Calculated properties

compound & space group & system & method & remark & result \\
\hline
Ga3AlP4 & P-43m & zirconium dopant on a gallium site, ordered phase of the alloy & G₀W₀@r2SCAN + r2SCAN relaxation energies & less sure for a partly filled d or f shell; not converged with the cell's size; not checked against measurements & transition level above valence band (+1/0) 1.64 eV \\
4H-SiC & - & magnesium–germanium defect pair (Mg_Si–Ge_Si), first defect on the hexagonal (h) and second on the cubic (k) Si site, net magnetic moment 1 μB when the charge is -1 and 0 μB when it is -2 & r²SCAN & the pair isn't bound at some charges; such energies were too low in their lab check & vertical emission energy if radiative (electron capture at charge -1) 1.36 eV; vertical photoionization energy (electron release from charge -2) 1.90 eV; vertical emission energy if radiative (hole capture at charge -2) 0.71 eV; vertical photoionization energy (hole release from charge -1) 1.24 eV \\
surface reaction Ir(cyclo[CCHCHCHCH])(cod)(ads) → Ir(cod)(ads) + cyclo[CCHCHCHCH](ads) on Ir(211) & - & cod: 1,5-cyclooctadiene & harmonic transition-state theory on optB88-vdW//rev-vdW-DF2 & the same calculation in rev-vdW-DF2 missed its lab check on barriers; an adsorbate's ring lies on the surface, and has nearly left its metal; no saddle, and the path may rise further & log10 of the forward rate constant in s⁻¹ (200 °C) 6.5; log10 of the forward rate constant in s⁻¹ (300 °C) 7.6; log10 of the forward rate constant in s⁻¹ (400 °C) 8.4 \\
Si_2O≡Si dangling bond near the Si(001)/Al2O3 interface & - & 0.6 Å into the Si from interface 1, the upper (001) face of Si against Al2O3, total charge 0, reaction: Si• + H2S → Si-SH + H & LC-ωPBE & one path at one site in one model; the bonds that change differ from those named; the released atom ends up bonded, not free; only one step of a longer route, starting from an intermediate; not checked against measurements & reverse barrier 0.45 eV \\
Ta2AlC & P63/mmc & Zn migration by the interstitial mechanism & optB86b-vdW on r2SCAN geometries & not checked against measurements & migration barrier (within the (001) plane) 0.49 eV; upper bound on the migration barrier (in all three dimensions) 8.52 eV; solution energy at the highest saddle (against bulk Zn) 1.91 eV \\
amorphous Ga-Zn oxide (Ga:Zn = 1:5) & - & Zn atom (bonded to 4 O at 1.91 to 2.02 Å), defect-free, quenched sample 5 & r²SCAN & such values missed their lab check; a learned potential made the glass; the sign means little, as η is near 1 & quadrupole coupling C_Q of ⁶⁷Zn -22.0 MHz; field-gradient asymmetry η 0.93 \\
α-Al2O3 & R-3c & F on O's site, net spin 1 μB at charge 0 and 0 μB at charge -1 & DD-r2SCAN & one charge is never the lowest (negative U); it has rearranged away from the named sites & transition level above valence band (0/-1) 8.31 eV; transition level below conduction band (0/-1) 1.84 eV \\
ferroelectric orthorhombic HfO2 & - & zirconium–yttrium defect pair (Zr_Hf–Y_Hf), charge 0, spin 1/2, about C1 symmetry, nucleus: Hf with 7 O at 2.03 to 2.25 Å, 2.25 Å from the atom with the most spin & DD-PBE0 on HSE06 geometries & the electron may be partly the host's own; the isotropic part lacks core polarization & isotropic ¹⁷⁷Hf hyperfine coupling a -8.84 MHz; axial ¹⁷⁷Hf hyperfine coupling b (A∥ = a + 2b) 0.32 MHz \\
surface obtained by adding 5.1 HCl units per nm² to clean Si(100) with p(2×2) dimer buckling & - & recoil ejection of H from the surface, hydrogen at a depth of 0.81 Å from the slab's highest atom, attached through 1 H–Si bond, recoiling perpendicularly outward, 0 K, 1.18 nm² cell & PBEsol on r2SCAN geometries & the same calculation in r2SCAN missed its lab check on differences between elements' cohesive energies & frozen-atom removal energy (to take neutral H far away with every atom frozen) 3.63 eV \\
reaction Ru(tmm)(CO)2* → Ru(tmm)(CO)* + CO* on Al/Ru-terminated RuAl(110) & - & tmm: trimethylenemethane & optB88-vdW//rev-vdW-DF2 & the same calculation in rev-vdW-DF2 missed its lab check & activation barrier from the adsorbed reactant 0.22 eV \\
decomposition of surface-bound CH3C(O)2CHC(CH2)O to surface-bound CH3C(O)2CHC(CH)O and hydrogen adatom on Rh(100) & - & - & optB88-vdW//rev-vdW-DF2 & not checked against measurements & reaction energy (each species adsorbed separately) 0.36 eV \\
non-polar orthorhombic (Pbcn) HfO2 with Be on 3.12% of the cation sites and compensating vacancies on 1.56% of the O sites & - & clamped to the polar phase's (001) plane at 0% biaxial strain, in its own lowest orientation, one quasi-random Hf31BeO63 cell & HSE06 on r2SCAN+rVV10 geometries & not checked against measurements & highest filled level relative to the polar Pca21 film's (aligned at the anions) -0.22 eV; lowest empty level relative to the polar Pca21 film's (aligned at the anions) 0.12 eV \\
amorphous SrTiO3 network & - & reaction Sr-O + H2 → Sr-H + H-O of one molecule with one Sr-O bond, single typical site, bond length 2.59 Å, first shell of target Sr: 7 O, of leaving O: 1 Ti and 3 Sr, angles to the bond at O: 89°, 97°, 110° & r2SCAN+rVV10 & a learned potential made the glass & calculated gap of the cell at Γ (before the molecule comes) 3.48 eV; calculated gap of the cell at Γ (with the molecule beside it, before it reacts) 3.28 eV \\
a-Ga-Zn-O (cation ratio Ga:Zn = 1:2) & - & O atom (bonded to 1 Ga and 2 Zn; 3.15 Å from the defect) at an O vacancy (charge +2; the missing O was bonded to 1 Ga and 2 Zn; nearest metals Zn at 2.0 Å, Ga at 2.0 Å, Zn at 2.2 Å, Ga at 3.2 Å and Zn at 3.2 Å) & LAK on r2SCAN geometries & such values missed their lab check; a learned potential made the glass; includes a lasting rearrangement of the glass & quadrupole coupling C_Q of ¹⁷O 4.15 MHz \\
GaP & F-43m & lithium interstitial at the P-core Lomer edge dislocation, Burgers vector 1/2⟨110⟩, line along ⟨110⟩, glide plane (001), core structure: 5/7 ring, one defect per 15.4 Å of line & r²SCAN & this method missed its lab check in Si; may be much too strong, as the cell's other dislocations add to the shear; the core shifts or is rebuilt, so it depends on the defects' spacing; includes the potential of a charged line, which depends on the cell; the crystal between the cell's cores is strongly sheared & binding energy to the dislocation (positive if they attract, charge +1) -0.07 eV \\
ZnO & - & nitrogen–silver defect pair (N_O–Ag_Zn), most stable configuration of each charge state & HSE06 & not checked against measurements & lowest principal value of the elastic dipole (positive if it expands the crystal) (charge +2, Fermi level at the valence band top) 18.8 eV; middle principal value of the elastic dipole (positive if it expands the crystal) (charge +2, Fermi level at the valence band top) 24.2 eV; highest principal value of the elastic dipole (positive if it expands the crystal) (charge +2, Fermi level at the valence band top) 25.8 eV \\
a Ge dangling bond (backed by three Ge) near the interface of GeO2 on Ge(111) & - & 1.0 Å into the Ge from interface 1, total charge 0, reaction: Ge• + H2 → Ge-H + H & HISS & one path at one site in one model; the released atom ends up bonded, not free; may include a change elsewhere in the stack; the reactants have a lower arrangement; not checked against measurements & forward barrier 1.22 eV; reaction energy (final less initial state) 0.03 eV \\
elementary step AlCl2I* + * → AlClI* + Cl* on Ni2Al3(10-11) with Al termination & - & - & harmonic transition-state theory on RPBE//rev-vdW-DF2 & - & log10 of the forward rate constant in s⁻¹ (200 °C) 9.3; log10 of the forward rate constant in s⁻¹ (300 °C) 10.0; log10 of the forward rate constant in s⁻¹ (400 °C) 10.5; log10 of the backward rate constant in s⁻¹ (300 °C, per site at unit coverages) 8.8; log10 of the reaction probability per collision from the gas (300 °C) 0.0 \\
NbN & P-6m2 & bismuth dopant on a niobium site & PBEsol on r2SCAN geometries & not checked against measurements & solution energy (against bulk Bi and bulk Nb) 6.55 eV \\
the reaction Al(CH3)3* + WBr5* → Al(CH3)3Br* + WBr4* on W(110) & - & - & harmonic transition-state theory on r2SCAN+rVV10//rev-vdW-DF2 & the same calculation in rev-vdW-DF2 missed its lab check on barriers; a bond is so stretched that an adsorbate may be little more than its pieces; only an estimate, as no saddle converged & log10 of the backward rate constant in s⁻¹ (300 °C, per site at unit coverages) 1.8 \\
overall deposition reaction CoH(PF3)4(g) + 4/3 O3(g) → Co(s) + 4 POF3(g) + 1/2 H2(g) & - & - & rev-vdW-DF2 & this method missed its lab check, putting depositions too far uphill & electronic reaction energy -10.74 eV; reaction free energy with each gas at 1 bar (200 °C) -12.07 eV; reaction free energy with each gas at 1 bar (300 °C) -12.35 eV; reaction free energy with each gas at 1 bar (400 °C) -12.60 eV \\
Ru(0001), with a quarter layer of O in hcp hollows (2×2) & - & surface Ru atom (bonded to O and 9 Ru, and to Zn of the adsorbate; 1.2 Å below the adsorbate-free surface's top heavy atom) beside intact adsorbed ZnMe2, coverage 0.99 per nm² & r2SCAN on r2SCAN+rVV10 geometries & at best metastable, as a reacted form is lower & Bader charge of Ru (ground state) 0.17 e; Bader charge of Ru (with the core hole, counting its charge) -0.14 e \\
one adsorbed S atom on the bare (110) surface of NiAl & - & - & transition-state theory on rev-vdW-DF2 with r2SCAN+rVV10's prefactor & the same calculation in r2SCAN+rVV10 missed its lab check on barriers & rate per path of hopping in the easiest direction (25 °C) 3100 s⁻¹; rate per path of hopping in the easiest direction (100 °C) 210000 s⁻¹; rate per path of hopping in the easiest direction (250 °C) 2.5e+07 s⁻¹; rate per path of hopping in the easiest direction (400 °C) 3.6e+08 s⁻¹ \\
amorphous HfO2 layer between (001)-oriented Ti3AlC electrodes & - & O atom (bonded to 3 Hf at 2.03 to 2.27 Å and 1 La at 2.28 Å; bonded to the added La; 3.4 Å into the amorphous HfO2 from the electrode's outer plane) at La on Hf's site (2.7 Å into the amorphous HfO2 from the electrode's outer plane) in a stack & PBEsol ΔSCF on r2SCAN geometries & atoms' shifts narrowly missed their lab check; one small model of the interface; the stack's own moments are left out; the oxide's binding energies are probably too high & core-level O 1s binding energy (from the Fermi level, calibrated to one measured line) 531.25 eV \\
near-interface O vacancy in interface model 3 of SiO2 on Si(001) & - & 2-coordinated site (all Si) in amorphous SiO2, 4.2 Å away from interface 1 & r²SCAN & one site in one model; the same calculation in HSE06 missed its lab check & effective correlation energy U (charge +1) -2.04 eV \\
beta-Ga2O3 & - & calcium–carbon defect pair (Ca_Ga–C_O), charge 0, spin 1/2, on the O site with 3 Ga at a mean 1.91 Å and the Ga site with 6 O at a mean 2.00 Å, about C1 symmetry, nucleus: O with 3 Ga at 1.84 to 1.91 Å, 2.93 Å from the atom with the most spin & HSE06 & - & principal ¹⁷O hyperfine value (smallest in size) -16.0 MHz; principal ¹⁷O hyperfine value (middle in size) -16.2 MHz; principal ¹⁷O hyperfine value (largest in size) -29.2 MHz; core-polarization part of the isotropic ¹⁷O hyperfine coupling 3.06 MHz \\
reaction Ni(tmeda)Cl2* → Ni(tmeda)Cl* + Cl* on Ni/Si-terminated NiSi(111) precovered with 2.6 H per nm² & - & 1.54 nm² cell, tmeda: tetramethylethylenediamine & optB88-vdW//rev-vdW-DF2 & the same calculation in rev-vdW-DF2 missed its lab check on clean surfaces' barriers; an adsorbed state may be short-lived & activation barrier from the adsorbed reactant 0.15 eV \\
zinc-blende ZnSe & F-43m & Li on Zn's site next to N on Se's site, in its lowest form at each charge & r²SCAN & the pair may not be bound; not checked against measurements & transition level above valence band (-1/-2) 0.65 eV; pressure coefficient of the transition level's height above the valence band (-1/-2) -16 meV/GPa; pressure coefficient of the transition level's depth below the conduction band (-1/-2) 82 meV/GPa \\
antipolar orthorhombic (Pbca) Hf0.5Zr0.5O2 with Gd on 6.25% of the cation sites and compensating vacancies on 1.56% of the O sites & - & clamped to the polar phase's (001) plane at +2% biaxial strain, in its own lowest orientation, one quasi-random Hf15Zr15Gd2O63 cell & r2SCAN+rVV10 & - & mean Bader charge of Gd 2.20 e; mean Bader charge of Hf 2.73 e; mean Bader charge of Zr 2.68 e; mean Bader charge of O -1.36 e \\
aqueous conversion of [Cu(C10H13N2O8)]⁻ (distorted octahedral, doublet, ligand bound by 2 amine N and 4 carboxyl O, protonated at carboxyl O) to [Cu(C10H13N2O8)(H2O)]⁻ (square pyramidal, doublet, ligand bound by 2 amine N and 2 carboxyl O, protonated at carboxyl O) & - & balanced by liquid water; ligand, in any protonation state: ethylenediaminetetraacetate & r2SCAN-D4/SMD//B3LYP-D4 with no outer waters & not checked against measurements & standard Gibbs energy change at 25 °C 9.3 kJ/mol \\
wet etching of the Si-O bond of SiF3-OAl(OH)3⁻ by HF2⁻ (cluster model of a silicate of Al) & - & 3 added explicit waters, c(etchant) = 1 mol/L, along the associative path & ωB97M-V/SMD//B3LYP-D4 & this method missed its lab check; continuum solvation is poor at so high a charge; includes the metal's uptake of water; the metal may hold too few waters; forms with a further bridge, which can be much lower, were left out & Gibbs energy of the reactant complex relative to the separated reactants (25 °C) 22.2 kJ/mol; Gibbs energy of the first transition state relative to the separated reactants (Si-F forms, 25 °C) 35.3 kJ/mol; Gibbs energy of the first intermediate relative to the separated reactants (adduct, 25 °C) -1.0 kJ/mol; Gibbs energy of the second transition state relative to the separated reactants (Si-O forms and H transfer, 25 °C) 21.9 kJ/mol; Gibbs energy of the second intermediate relative to the separated reactants (adduct, 25 °C) -3.5 kJ/mol; Gibbs energy of the third transition state relative to the separated reactants (H transfer, 25 °C) 7.6 kJ/mol \\
gas-phase reaction PtCl2(CO)2 + CH3CH2OH → Pt(CH3CH2O)Cl(CO)2 + HCl & - & - & transition-state theory with Eckart tunneling on CCSD(T)//ωB97X-D3(BJ) & the same calculation in ωB97M-V missed its lab check on rates; its basis overbinds saddles with such heavy atoms, so the barrier is probably too low & log10 of the rate constant in cm³ molecule⁻¹ s⁻¹ (100 °C, high-pressure limit) -28.3; log10 of the rate constant in cm³ molecule⁻¹ s⁻¹ (200 °C, high-pressure limit) -25.5; log10 of the rate constant in cm³ molecule⁻¹ s⁻¹ (300 °C, high-pressure limit) -23.7; log10 of the rate constant in cm³ molecule⁻¹ s⁻¹ (400 °C, high-pressure limit) -22.4 \\